{"compound": "aqueous cleavage of the Si-C bond of Si(OH)3-C≡CH (a cluster model of a low-k film, as made or after a plasma) by acid hydrolysis with H3O⁺", "system": "3 additional explicit water molecules, 1 M etchant, associative mechanism", "method": "LC-ωPBE-D3(BJ)/SMD//B3LYP-D4", "remark": "this method missed its lab check; the change with temperature is unreliable; probably too high, as the hydronium must stay beside the bond", "log10 of the per-bond transition state theory rate in s⁻¹ at 80 °C in 1 M etchant": -11.9, "log10 of the per-bond transition state theory rate in s⁻¹ at 160 °C in 1 M etchant": -9.3}
{"compound": "cleavage of the Si–C bond in Si(OH)F2-CH2SiH3 (model cluster for SiC or SiCO) by aqueous OH⁻", "system": "3 additional explicit water molecules, 1 M etchant, associative mechanism", "method": "ωB97M-V/C-PCM//B3LYP-D4", "remark": "this method missed its lab check; the change with temperature is unreliable", "log10 of the per-bond transition state theory rate in s⁻¹ at 80 °C in 1 M etchant": -5.3}
{"compound": "Si–O bond-breaking reaction of the SiO2 model cluster Si(OH)3-OSiH3 with HF and HCl in water", "system": "microsolvated by 3 additional H2O, c(preassociated etchant) = 1 mol/L, associative path", "method": "r2SCAN-D4/SMD//B3LYP-D4", "remark": "this method missed its lab check; the change with temperature is unreliable", "log10 of the reaction rate per bond in 1/s from the Eyring equation at 80 °C with the preassociated etchant complex at 1 M": 3.2}
{"compound": "the aqueous cleavage of the Si-N bond of Si(NH2)F2-NH2 (a cluster model of silicon nitride) by HF", "system": "3 further explicit waters, etchant at 1 mol/L, associative path", "method": "PBE0-D3(BJ)/SMD//B3LYP-D4", "remark": "this method missed its lab check; the change with temperature is unreliable; ωB97M-V's Si-N barriers are far below those from measured etch rates", "log10 of the per-bond transition state theory rate in s⁻¹ at 80 °C in 1 M etchant": 5.1}
{"compound": "the aqueous cleavage of the Ge-Si bond of GeH(SiH3)F-SiH3 (a cluster model of SiGe) by water", "system": "3 further explicit waters, in pure water, associative path", "method": "PBE0-D3(BJ)/SMD//B3LYP-D4", "remark": "this method missed its lab check; the change with temperature is unreliable; ωB97M-V's barriers for Ge and SiGe are far above those from measured etch rates", "lg(k/s⁻¹) per bond from Eyring theory in pure H2O at 80 °C": -11.3, "lg(k/s⁻¹) per bond from Eyring theory in pure H2O at 160 °C": -8.2}
{"compound": "aqueous cleavage of the Si-C bond of Si(CH2SiH3)(OH)2-CH2SiH3 (a cluster model of SiC or SiCO) by water (helped by H2PO4⁻)", "system": "3 additional explicit water molecules, 1 M etchant, dissociative pathway", "method": "LC-ωPBE-D3(BJ)/SMD//B3LYP-D4", "remark": "this method missed its lab check; the change with temperature is unreliable", "log10 of the per-bond transition state theory rate in s⁻¹ at 80 °C in 1 M etchant": -11.1, "log10 of the per-bond transition state theory rate in s⁻¹ at 160 °C in 1 M etchant": -8.6}
{"compound": "the aqueous cleavage of the Si-N bond of Si(NH2)3-NH2 (a cluster model of silicon nitride) by water (helped by NH4⁺)", "system": "3 further explicit waters, etchant at 1 mol/L, associative path", "method": "PBE0-D3(BJ)/SMD//B3LYP-D4", "remark": "this method missed its lab check; the change with temperature is unreliable; ωB97M-V's Si-N barriers are far below those from measured etch rates", "log10 of the per-bond transition state theory rate in s⁻¹ at 80 °C in 1 M etchant": 5.8}
{"compound": "acid hydrolysis of the Si–C bond in the low-k organosilicate cluster model Si(OSiH3)2(OH)-CH3 by aqueous H3O⁺", "system": "3 additional explicit water molecules, 1 M etchant, dissociative pathway", "method": "LC-ωPBE-D3(BJ)/SMD//B3LYP-D4", "remark": "this method missed its lab check; the change with temperature is unreliable; probably too high, as the hydronium must stay beside the bond", "log10 of the per-bond transition state theory rate in s⁻¹ at 80 °C in 1 M etchant": -17.5, "log10 of the per-bond transition state theory rate in s⁻¹ at 160 °C in 1 M etchant": -13.7}
{"compound": "silicon nitride Si-N scission by HF2⁻ with NH4⁺ (aqueous, cluster model Si(NH2)3-NHSiH3)", "system": "microsolvated by 3 additional H2O, c(preassociated etchant) = 1 mol/L, associative path", "method": "r2SCAN-D4/SMD//B3LYP-D4", "remark": "this method missed its lab check; the change with temperature is unreliable; probably overstates the barrier, as another protonated group would leave first; ωB97M-V's Si-N barriers are far below those from measured etch rates", "log10 of the reaction rate per bond in 1/s from the Eyring equation at 80 °C with the preassociated etchant complex at 1 M": 6.9}
{"compound": "the aqueous cleavage of the Zn-O bond of Zn(OH)(H2O)2-OZn(OH)(H2O)2 (a cluster model of an oxide of In, Ga, Zn or Sn, such as IGZO or ITO) by HF", "system": "3 further explicit waters, etchant at 1 mol/L, a path on which the metal first binds the new group", "method": "ωB97M-V/C-PCM//B3LYP-D4", "remark": "this method missed its lab check; the change with temperature is unreliable; the metal has fewer neighbors than in many solids, so may react far more easily than its film; the metal may hold too few waters; ωB97M-V's barriers on metals are below measured ones; forms with a further bridge, which can be much lower, were left out", "log10 of the per-bond transition state theory rate in s⁻¹ at 80 °C in 1 M etchant": 8.9}
{"compound": "Ta–O bond breaking mediated by two HF in the Ta2O5 model compound TaO(OH)2-OTaO(OH)2 in water", "system": "pathway with the new ligand coordinating to the metal first, 3 additional explicit waters, preformed etchant complex at 1 mol/L", "method": "LC-ωPBE-D3(BJ)/SMD//B3LYP-D4", "remark": "this method missed its lab check; the change with temperature is unreliable; the metal has fewer neighbors than in many solids, so may react far more easily than its film; the metal may hold too few waters; ωB97M-V's barriers on metals are below measured ones; forms with a further bridge, which can be much lower, were left out", "log10 of the reaction rate per bond in 1/s from the Eyring equation at 80 °C with the preassociated etchant complex at 1 M": 1.8}
{"compound": "HF-mediated Si–O cleavage in the Si(OH)3-OAs(OH)2 model of arsenic-doped oxide in aqueous solution", "system": "3 additional explicit water molecules, 1 M etchant, associative mechanism", "method": "LC-ωPBE-D3(BJ)/SMD//B3LYP-D4", "remark": "this method missed its lab check; the change with temperature is unreliable", "log10 of the per-bond transition state theory rate in s⁻¹ at 80 °C in 1 M etchant": 3.9}
{"compound": "Si-H bond cleavage in SiH(SiH3)2-H (Si cluster model) by aqueous F⁻", "system": "2 additional explicit water molecules, 1 M etchant, associative mechanism", "method": "PBE0-D3(BJ)/SMD//B3LYP-D4", "remark": "this method missed its lab check; the change with temperature is unreliable", "log10 of the per-bond transition state theory rate in s⁻¹ at 80 °C in 1 M etchant": -4.4}
{"compound": "Ge–H bond scission by OH⁻(aq) in the GeH(GeH3)F-H cluster model of germanium", "system": "3 additional explicit water molecules, 1 M etchant, associative mechanism", "method": "r2SCAN-D4/SMD//B3LYP-D4", "remark": "this method missed its lab check; the change with temperature is unreliable; rough, as its top isn't a saddle; ωB97M-V's barriers for Ge and SiGe are far above those from measured etch rates", "log10 of the per-bond transition state theory rate in s⁻¹ at 80 °C in 1 M etchant": -1.7}
{"compound": "HF-induced Si–Si bond scission in the silicon model cluster Si(OH)F2–SiH3 in the aqueous phase", "system": "3 additional explicit water molecules, 1 M etchant, associative mechanism", "method": "ωB97M-V/C-PCM//B3LYP-D4", "remark": "this method missed its lab check; the change with temperature is unreliable", "log10 of the per-bond transition state theory rate in s⁻¹ at 80 °C in 1 M etchant": -5.0}
{"compound": "aqueous hydrolysis of the silicon model compound SiH(SiH3)F-SiH3 at the Si-Si bond", "system": "in neat water with 3 additional explicit waters, associative route", "method": "LC-ωPBE-D3(BJ)/SMD//B3LYP-D4", "remark": "this method missed its lab check; the change with temperature is unreliable", "lg(k/s⁻¹) per bond from Eyring theory in pure H2O at 80 °C": -3.3, "lg(k/s⁻¹) per bond from Eyring theory in pure H2O at 160 °C": -1.7}
{"compound": "Si-O bond hydrolysis (Sn silicate cluster: Si(OH)3-OSn(OH)3, acid: H3O⁺, solvent: water)", "system": "3 additional explicit water molecules, 1 M etchant, associative mechanism", "method": "PBE0-D3(BJ)/SMD//B3LYP-D4", "remark": "this method missed its lab check; the change with temperature is unreliable; the metal has fewer neighbors than in many solids, so may react far more easily than its film; the metal may hold too few waters; forms with a further bridge, which can be much lower, were left out", "log10 of the per-bond transition state theory rate in s⁻¹ at 80 °C in 1 M etchant": 3.3, "log10 of the per-bond transition state theory rate in s⁻¹ at 160 °C in 1 M etchant": 4.9}
{"compound": "the aqueous cleavage of the Si-C bond of Si(OH)3-CH2Cl (a cluster model of a low-k film, as made or after a plasma) by HF2⁻", "system": "3 further explicit waters, etchant at 1 mol/L, associative path", "method": "DLPNO-CCSD(T)/CBS//B3LYP-D4 plus ωB97M-V/SMD solvation", "remark": "this method missed its lab check; the change with temperature is unreliable", "log10 of the per-bond transition state theory rate in s⁻¹ at 80 °C in 1 M etchant": -8.0}
{"compound": "aqueous Si(OH)F2-OSi(OH)3 + OH⁻ reaction (Si–O cleavage, SiO2 cluster model)", "system": "3 additional explicit water molecules, 1 M etchant, associative mechanism", "method": "r2SCAN-D4/SMD//B3LYP-D4", "remark": "this method missed its lab check; the change with temperature is unreliable", "log10 of the per-bond transition state theory rate in s⁻¹ at 80 °C in 1 M etchant": 5.3}
{"compound": "the aqueous oxidation of the Si-Si bond of SiH2(OH)-SiH2CH3 (a cluster model of carbon-doped silicon) by HO2⁻", "system": "3 further explicit waters, etchant at 1 mol/L, multistep oxidation", "method": "PBE0-D3(BJ)/SMD//B3LYP-D4", "remark": "this method missed its lab check; the change with temperature is unreliable", "log10 of the per-bond transition state theory rate in s⁻¹ at 80 °C in 1 M etchant": 7.1}
{"compound": "the aqueous cleavage of the Si-H bond of SiF3-H by HF", "system": "3 further explicit waters, etchant at 1 mol/L, associative path", "method": "LC-ωPBE-D3(BJ)/SMD//B3LYP-D4", "remark": "this method missed its lab check; the change with temperature is unreliable", "log10 of the per-bond transition state theory rate in s⁻¹ at 80 °C in 1 M etchant": 4.3}
{"compound": "aqueous cleavage of the Si-O bond of Si(CH3)(OH)2-OSiH3 (a cluster model of a low-k organosilicate) by HF with acetic acid", "system": "microsolvated by 3 additional H2O, c(preassociated etchant) = 1 mol/L, associative path", "method": "ωB97M-V/C-PCM//B3LYP-D4", "remark": "this method missed its lab check; the change with temperature is unreliable", "log10 of the reaction rate per bond in 1/s from the Eyring equation at 80 °C with the preassociated etchant complex at 1 M": 1.2}
{"compound": "the aqueous cleavage of the Si-O bond of Si(OH)3-OSiH3 (a cluster model of SiO2) by NH2O⁻", "system": "3 further explicit waters, etchant at 1 mol/L, associative path", "method": "DLPNO-CCSD(T)/CBS//B3LYP-D4 plus ωB97M-V/SMD solvation", "remark": "this method missed its lab check; the change with temperature is unreliable", "log10 of the per-bond transition state theory rate in s⁻¹ at 80 °C in 1 M etchant": 3.9}
{"compound": "OH⁻-induced silicon–oxygen bond cleavage in Si(OH)3–OB(OH)3⁻ (a molecular model of borosilicate glass) in aqueous medium", "system": "3 additional explicit water molecules, 1 M etchant, associative mechanism", "method": "r2SCAN-D4/SMD//B3LYP-D4", "remark": "this method missed its lab check; the change with temperature is unreliable; continuum solvation is poor at so high a charge", "log10 of the per-bond transition state theory rate in s⁻¹ at 80 °C in 1 M etchant": 2.9}